crystal & space group & functional & result \\
\hline
zinc cobalt iodide (ZnCoI$_{4}$) & No. 88 & r2SCAN+U+rVV10 & electric field gradient V$_{zz}$ at Zn -0.098 ×10²¹ V/m²; asymmetry parameter of the electric field gradient at Zn 0.04; unsigned quadrupole coupling constant (QCC) of Zn 0.290 MHz; highest zero-field quadrupole resonance frequency of the Zn nuclei 0.087 MHz; electric field gradient V$_{zz}$ at Co -0.31 ×10²¹ V/m²; asymmetry parameter of the electric field gradient at Co 0.03 \\
ordered SnSb$_{0.8}$As$_{0.2}$ & No. 139 & r2SCAN+rVV10 & electric field gradient V$_{zz}$ at As 2.95 ×10²¹ V/m²; asymmetry parameter of the electric field gradient at As 0.00; unsigned quadrupole coupling constant (QCC) of As 22.2 MHz; highest zero-field quadrupole resonance frequency of the As nuclei 11.1 MHz \\
Y6Si2SbSe3 & C2/m & r2SCAN+rVV10 & electric field gradient V$_{zz}$ at Si 0.25 ×10²¹ V/m²; asymmetry parameter of the electric field gradient at Si 0.36; electric field gradient V$_{zz}$ at Sb 1.73 ×10²¹ V/m²; asymmetry parameter of the electric field gradient at Sb 0.01; unsigned quadrupole coupling constant (QCC) of Sb 22.7 MHz; highest zero-field quadrupole resonance frequency of the Sb nuclei 6.81 MHz \\
GePS$_{2}$Y$_{4}$ & No. 10 & r2SCAN meta-GGA & electric field gradient V$_{zz}$ at Ge 0.62 ×10²¹ V/m²; asymmetry parameter of the electric field gradient at Ge 0.14; unsigned quadrupole coupling constant (QCC) of Ge 2.94 MHz; highest zero-field quadrupole resonance frequency of the Ge nuclei 0.489 MHz; electric field gradient V$_{zz}$ at P 0.87 ×10²¹ V/m²; asymmetry parameter of the electric field gradient at P 0.55 \\
CaPt2SnSi & P4/nmm & r2SCAN meta-GGA & electric field gradient V$_{zz}$ at Ca 1.36 ×10²¹ V/m²; asymmetry parameter of the electric field gradient at Ca 0.00; unsigned quadrupole coupling constant (QCC) of Ca 1.34 MHz; highest zero-field quadrupole resonance frequency of the Ca nuclei 0.287 MHz; electric field gradient V$_{zz}$ at Sn -12.1 ×10²¹ V/m²; asymmetry parameter of the electric field gradient at Sn 0.00 \\
rubidium mercury protactinium chloride (RbHgPaCl$_{6}$) & No. 163 & r2SCAN+rVV10 & electric field gradient V$_{zz}$ at Rb 2.00 ×10²¹ V/m²; asymmetry parameter of the electric field gradient at Rb 0.00; unsigned quadrupole coupling constant (QCC) of Rb 6.44 MHz; highest zero-field quadrupole resonance frequency of the Rb nuclei 3.22 MHz; electric field gradient V$_{zz}$ at Pa 7.07 ×10²¹ V/m²; asymmetry parameter of the electric field gradient at Pa 0.00 \\
Sr(VO)$_{2}$(PO$_{4}$)$_{2}$·4H$_{2}$O & No. 9 & r2SCAN+U & electric field gradient V$_{zz}$ at Sr 2.36 ×10²¹ V/m²; asymmetry parameter of the electric field gradient at Sr 0.38; unsigned quadrupole coupling constant (QCC) of Sr 17.4 MHz; highest zero-field quadrupole resonance frequency of the Sr nuclei 2.86 MHz \\
niobium chromium gallium carbide (Nb$_{4}$Cr$_{2}$Ga$_{3}$C$_{3}$) & No. 15 & r2SCAN meta-GGA & electric field gradient V$_{zz}$ at Cr 0.59 ×10²¹ V/m²; asymmetry parameter of the electric field gradient at Cr 0.52; unsigned quadrupole coupling constant (QCC) of Cr 2.15 MHz; highest zero-field quadrupole resonance frequency of the Cr nuclei 1.12 MHz \\
Nb-Fe-Ni compound Nb$_{3}$Fe$_{8}$Ni & No. 160 & r2SCAN meta-GGA & electric field gradient V$_{zz}$ at Ni -0.78 ×10²¹ V/m²; asymmetry parameter of the electric field gradient at Ni 0.00; unsigned quadrupole coupling constant (QCC) of Ni 3.07 MHz; highest zero-field quadrupole resonance frequency of the Ni nuclei 1.54 MHz \\
silver indium gallium bromide (AgInGa$_{2}$Br$_{8}$) & No. 147 & r2SCAN+rVV10 & electric field gradient V$_{zz}$ at Ga -0.43 ×10²¹ V/m²; asymmetry parameter of the electric field gradient at Ga 0.00; unsigned quadrupole coupling constant (QCC) of Ga 1.80 MHz; highest zero-field quadrupole resonance frequency of the Ga nuclei 0.899 MHz \\
Zr-Al compound Zr$_{5}$Al & No. 123 & r2SCAN meta-GGA & electric field gradient V$_{zz}$ at Al -1.97 ×10²¹ V/m²; asymmetry parameter of the electric field gradient at Al 0.00; unsigned quadrupole coupling constant (QCC) of Al 6.97 MHz; highest zero-field quadrupole resonance frequency of the Al nuclei 2.09 MHz \\
strontium platinum silver nitride (Sr$_{6}$PtAg$_{2}$N) & No. 14 & r2SCAN meta-GGA & electric field gradient V$_{zz}$ at Ag 2.76 ×10²¹ V/m²; asymmetry parameter of the electric field gradient at Ag 0.39; electric field gradient V$_{zz}$ at N 0.57 ×10²¹ V/m²; asymmetry parameter of the electric field gradient at N 0.35; unsigned quadrupole coupling constant (QCC) of N 0.283 MHz; highest zero-field quadrupole resonance frequency of the N nuclei 0.237 MHz \\
scandium copper silicide (Sc$_{2}$CuSi$_{3}$) & No. 69 & r2SCAN meta-GGA & electric field gradient V$_{zz}$ at Cu -0.84 ×10²¹ V/m²; asymmetry parameter of the electric field gradient at Cu 0.15; unsigned quadrupole coupling constant (QCC) of Cu 4.45 MHz; highest zero-field quadrupole resonance frequency of the Cu nuclei 2.23 MHz \\
SrCeGe$_2$O$_7$ & C2 & r2SCAN meta-GGA & electric field gradient V$_{zz}$ at Sr 9.97 ×10²¹ V/m²; asymmetry parameter of the electric field gradient at Sr 0.67; unsigned quadrupole coupling constant (QCC) of Sr 73.5 MHz; highest zero-field quadrupole resonance frequency of the Sr nuclei 11.8 MHz; electric field gradient V$_{zz}$ at Ce 11.5 ×10²¹ V/m²; asymmetry parameter of the electric field gradient at Ce 0.99 \\
strontium cobalt ruthenium phosphide (SrCoRuP$_{2}$) & No. 119 & r2SCAN meta-GGA & electric field gradient V$_{zz}$ at P 1.35 ×10²¹ V/m²; asymmetry parameter of the electric field gradient at P 0.94 \\
HgC2NH2I2 & P-1 & r2SCAN+rVV10 & electric field gradient V$_{zz}$ at N -8.31 ×10²¹ V/m²; asymmetry parameter of the electric field gradient at N 0.47; unsigned quadrupole coupling constant (QCC) of N 4.10 MHz; highest zero-field quadrupole resonance frequency of the N nuclei 3.56 MHz \\
yttrium vanadium tin germanide (YV$_{6}$Sn$_{4}$Ge$_{2}$) & No. 191 & r2SCAN meta-GGA & electric field gradient V$_{zz}$ at Y -1.95 ×10²¹ V/m²; asymmetry parameter of the electric field gradient at Y 0.40; electric field gradient V$_{zz}$ at V -4.22 ×10²¹ V/m²; asymmetry parameter of the electric field gradient at V 0.86; unsigned quadrupole coupling constant (QCC) of V 5.30 MHz; highest zero-field quadrupole resonance frequency of the V nuclei 1.05 MHz \\
Br$_{8}$Fe$_{2}$Sb & No. 12 & r2SCAN+U+rVV10 & electric field gradient V$_{zz}$ at Fe 12.2 ×10²¹ V/m²; asymmetry parameter of the electric field gradient at Fe 0.57; electric field gradient V$_{zz}$ at Sb -3.94 ×10²¹ V/m²; asymmetry parameter of the electric field gradient at Sb 0.78; unsigned quadrupole coupling constant (QCC) of Sb 51.8 MHz; highest zero-field quadrupole resonance frequency of the Sb nuclei 14.2 MHz \\
Sc-Rh-Pt compound Sc$_{4}$Rh$_{2}$Pt$_{3}$ & No. 12 & r2SCAN meta-GGA & electric field gradient V$_{zz}$ at Rh -9.63 ×10²¹ V/m²; asymmetry parameter of the electric field gradient at Rh 0.48 \\
HfSnO4 & I41/a & r2SCAN meta-GGA & electric field gradient V$_{zz}$ at Hf 6.75 ×10²¹ V/m²; asymmetry parameter of the electric field gradient at Hf 0.00; unsigned quadrupole coupling constant (QCC) of Hf 550 MHz; highest zero-field quadrupole resonance frequency of the Hf nuclei 118 MHz; electric field gradient V$_{zz}$ at Sn 11.8 ×10²¹ V/m²; asymmetry parameter of the electric field gradient at Sn 0.00 \\
Ti2Co3Ga & P-3m1 & r2SCAN meta-GGA & electric field gradient V$_{zz}$ at Ga 0.53 ×10²¹ V/m²; asymmetry parameter of the electric field gradient at Ga 0.00; unsigned quadrupole coupling constant (QCC) of Ga 2.21 MHz; highest zero-field quadrupole resonance frequency of the Ga nuclei 1.11 MHz \\
lanthanum rhodium iridium antimonide (La$_{2}$Rh$_{3}$IrSb$_{4}$) & No. 115 & r2SCAN meta-GGA & electric field gradient V$_{zz}$ at La 1.49 ×10²¹ V/m²; asymmetry parameter of the electric field gradient at La 0.88; unsigned quadrupole coupling constant (QCC) of La 7.42 MHz; highest zero-field quadrupole resonance frequency of the La nuclei 1.46 MHz \\
BaPtCuGa & R3m & r2SCAN meta-GGA & electric field gradient V$_{zz}$ at Ba -17.8 ×10²¹ V/m²; asymmetry parameter of the electric field gradient at Ba 0.00; unsigned quadrupole coupling constant (QCC) of Ba 102 MHz; highest zero-field quadrupole resonance frequency of the Ba nuclei 50.9 MHz; electric field gradient V$_{zz}$ at Cu 6.98 ×10²¹ V/m²; asymmetry parameter of the electric field gradient at Cu 0.00 \\
Ca-La-Pt-Ga compound CaLaPt$_{2}$Ga$_{2}$ & No. 164 & r2SCAN meta-GGA & electric field gradient V$_{zz}$ at Ca -1.20 ×10²¹ V/m²; asymmetry parameter of the electric field gradient at Ca 0.00; unsigned quadrupole coupling constant (QCC) of Ca 1.19 MHz; highest zero-field quadrupole resonance frequency of the Ca nuclei 0.254 MHz; electric field gradient V$_{zz}$ at La -9.18 ×10²¹ V/m²; asymmetry parameter of the electric field gradient at La 0.00 \\